Calculations on an interstitial cobalt atom (Coᵢ) in α-Ge (at the measured lattice, charge +1, spin 1, about Td symmetry, nucleus: Ge with 4 Ge at 2.45 to 2.49 Å and 1 Co at 2.85 Å, 2.85 Å from the atom with the most spin, mean of 6 alike) with PBEsol on HSE06 geometries (remark: the isotropic part lacks core polarization) yield an a_iso(⁷³Ge) of -5.07 MHz and an anisotropic ⁷³Ge hyperfine coupling constant b (A∥ = a + 2b) of 0.31 MHz.